First-principles data

## C9H19AlN2 in Pmmn, No. 59
r2SCAN+rVV10 results
electrons per atom (filled shells, N 2p): 3.6
band centre from the valence band top (filled shells, N 2p): -4.91 eV
electrons per atom (filled shells, H 1s): 0.6
band centre from the valence band top (filled shells, H 1s): -5.32 eV
electrons per atom (filled shells, Al 3p): 0.9
band centre from the valence band top (filled shells, Al 3p): -3.06 eV